TiPdGe [P$\bar{6}$2m, hexagonal], substitutional Sb impurity at the Ge site ($\mathrm{Sb_{Ge}}$) (next to 6 Pd and 3 Ti), on 1 of 9 sublattice sites by LDA → density of states within about 0.4 eV of the Fermi level 0.637 states/eV per atom
Ga$_2$Al$_2$N$_2$AsP [P2, monoclinic], neutral Ga antisite on the P site ($\mathrm{Ga_{P}}$), supercell of 32 atoms by r2SCAN → density of states within about 0.4 eV of the Fermi level 0.148 states/eV per atom
TaMo [Cmmm], Fe substituting for Mo, 12.5% Fe by PBE → density of states within about 0.4 eV of the Fermi level 0.725 states/eV per atom, spin polarisation near the Fermi level 5.56 %, net spin moment of the cell 0.386 μB, largest spin moment on one atom 0.969 μB
Zr$_5$Bi$_3$As [P6$_3$/mcm, hexagonal], neutral As vacancy defect ($\mathrm{Vac_{As}}$), supercell of 36 atoms by PBE → density of states within about 0.4 eV of the Fermi level 0.621 states/eV per atom